DFT results

| Compound | Symmetry | Theory | Result |
|---|---|---|---|
| MnPdPt2O6 | Cmmm | PBE+U | calculated gap between filled and empty bands at the mesh's k-points, which can be wider than the band gap (0 if under 0.1 eV) 0.61 eV |
| YGaSi | P-62m | SevenNet-l3i5 (machine-learned potential) | formation energy -0.5 eV per atom |
| CaMn3Ni4O12 | Im-3 | PBE+U | lattice constant a 7.367 Å |
| ScPb2NbO6 | Amm2 | r2SCAN meta-GGA | hole mass (harmonic mean over directions) 0.649 m_e |